According to DFT-PBEsol, the band of the bend of OH bonded to Si (mixed with the Si-O stretch of OH bonded to Si; motion of the slab's own bonds; the higher in wavenumber of 2 such; one mode per cell) at the reacting site before the step O-MoCl4* + BEt3 → O-MoEtCl3* + BEt2Cl (earlier: MoCl5 binds at O-H and loses Cl as HCl) on low-cristobalite SiO2(101) (single-silanol coverage: 4.9 nm⁻²) (A_cell = 1.6 nm²) (remark: not checked against measurements) has an IIR per cell (E ⊥ surface) of 16 km/mol.
At the DFT-r2SCAN level, an ordered alloy with S on 1 of 16 Ru sites in Ru (P63/mmc) (neutral Ru15S cell of symmetry Pm) shows an average lattice parameter a referred to the host unit cell of 2.705 Å, a mean host-cell lattice constant b of 2.720 Å, an average lattice parameter c referred to the host unit cell of 4.275 Å and a mean interaxial angle γ of the host cell of 120.02 deg.
According to DFT-r2SCAN, a substitutional osmium impurity at the germanium site (Os_Ge) in rutile GeO2 (spin state with total moment 2 μB for defect charge 0 and 1 μB for defect charge -1) (remark: one charge would lose its carrier to a band; such values missed their lab check) has an emission bandwidth at 0 K for hole capture by a center of charge -1 of 0.56 eV.
At the LAK on r2SCAN geometries level, an O atom (neighbours Zn at 1.88 Å (which has 3 O), Zn at 1.97 Å (4 O), In at 2.00 Å (4 O); 2.32 Å from the defect) at an O vacancy holding one H (charge 0; as H on metal; the missing O was bonded to 2 In and 1 Zn; nearest metals Zn at 1.9 Å, In at 1.9 Å, In at 2.9 Å, In at 2.9 Å and Ga at 3.2 Å) in amorphous mixed oxide of indium, gallium and zinc in the atomic proportions 4:2:3 (remark: a learned potential made the glass; this form is never the stable one in HSE06) shows a spin-up minus spin-down s-electron count in the atomic PAW sphere of 0.002 electrons and an α minus β p-electron population in the atom's PAW sphere of 0.053 electrons.
At the HSE06 ΔSCF on r2SCAN+rVV10 geometries level, a surface Cu atom (bonded to O, and to N of the adsorbate; 0.6 Å below the adsorbate-free surface's top heavy atom) beside intact adsorbed aniline on pristine Cu2O (111) facet (adsorbate coverage of 0.81 per nm²) (remark: its lab check passed, but had no case like this; another termination may be more stable; the surface is metastable, as it has a lower form; includes a rearrangement of the slab; its calibration, in a metal, may not carry over; less sure for a transition metal in a compound) shows a binding energy Eb of the copper 2p3/2 level with respect to the vacuum level of the surface without adsorbates (calibrated to one measured line) of 937.93 eV.
According to PW6B95-D3(BJ)//ωB97X-D3(BJ), an intermediate complex in the ligand exchange HfI4 + TiCl4 → HfClI3 + TiCl3I in the gas phase (singlet state, after bond formation but before bond cleavage) (remark: not checked against measurements) has a ΔH_298 with respect to the isolated reactants of -14.6 kJ mol⁻¹.
According to r2SCAN+rVV10, the etch step Cl2(g) → Cl (on 1 Ga) + Cl (on 1 Sb) (Cl2 breaking its Cl-Cl bond) on clean (110) facet of GaSb (1.58 nm² slab model) (remark: charges from the smooth valence density) has an overall Bader (AIM) charge on the atoms of gas-phase origin with the products adsorbed on the surface of -1.15 e.
At the harmonic transition-state theory on RPBE//rev-vdW-DF2 level, the reaction HfH(cyclo[CCHCHCHCH])CpCl* → Hf(cyclo[CCHCHCHCH])CpCl* + H* on Hf/N-terminated HfN(100) shows a log10 of the forward rate constant in s⁻¹ at 200 °C of 6.4, a log10 of the forward rate constant in s⁻¹ at 300 °C of 7.6, a log10 of the forward rate constant in s⁻¹ at 400 °C of 8.5 and a log₁₀(k_−1/s⁻¹), reverse step, per site with θ = 1 for each reacting adsorbate, T = 300 °C of 10.3.
According to B2GP-PLYP-D3(BJ)//ωB97X-D3(BJ), the gas-phase dissociation Cr(CO)5(PH3) → Cr(CO)5 + PH3 (remark: not checked against measurements) has a ΔE_diss(0 K) of 1.91 eV.
According to DFT-r2SCAN, Sc on Hf's site in HfZrO4 (Pc) (net spin 2 μB at charge +1 and 1 μB at charge 0) (remark: the same atoms are lower as another defect; one charge would lose its carrier to a band; the host also self-traps holes; from an extrapolated curve; such barriers missed their lab check, and real ones can be far lower) has a classical barrier to hole trapping by the defect in charge state 0, from configuration-coordinate curves of 0.24 eV and an Eb (Marcus), hole capture, q = 0 of 0.25 eV.
According to ωB97X-D3(BJ), gaseous Hf(NMe2)3(O2CH)⁺ (doublet, cation of: tris(dimethylamido)(formato)hafnium) has a min. Hf-N distance (centre to ligand) of 1.986 Å, a longest Hf–N distance from the central atom to a ligand of 2.256 Å, a min. Hf-O distance (centre to ligand) of 2.206 Å, a longest Hf–O distance from the central atom to a ligand of 2.211 Å, a min ∠N-Hf-N of 95 deg and a largest N–Hf–N bond angle of 116 deg.
At the LC-ωPBE-D3(BJ)/SMD//B3LYP-D4 level, Si–Si bond cleavage in the silicon cluster model SiH3-SiH3 by OH⁻ in aqueous solution (1 M etchant, 2 more waters treated explicitly, associative channel) (remark: this method missed its lab check) shows a relative Gibbs energy of the pre-reactive complex (25 °C, separated reactants as zero) of 29.5 kJ mol⁻¹, a Gibbs free energy change at 25 °C from the separated reactants to transition state 1 (Si-O bond-forming step) of 42.1 kJ mol⁻¹, a Gibbs free energy of the first intermediate (adduct) relative to the separated reactants at 25 °C of 31.1 kJ mol⁻¹, a relative free energy of the bond-cleaved second intermediate bearing a new group on its center (25 °C, sum of isolated reactants set to zero) of 31.5 kJ mol⁻¹, a G_rel of the 3rd TS (H transfer, T = 25 °C, zero at separated reactants) of 31.2 kJ mol⁻¹ and a ΔGPC relative to isolated reactants (T = 25 °C) of -72.1 kJ mol⁻¹.